Simulation summary

Compound, Space group, System, Theory, Result
VMo2TaS8, "P-6m2, hexagonal", -, PBEsol+DMFT, largest paramagnetic-state d-shell local moment at long times 0.559 μ_B; largest instantaneous d-electron local moment 1.840 μ_B
TaNbMoCr, F-43m, "(110) surface, 6.6 Å film", DFT-r2SCAN, mean nearest-neighbour distance 2.680 Å; geometric slab thickness excluding atomic radii 4.437 Å; minimum distance between any two atoms 2.651 Å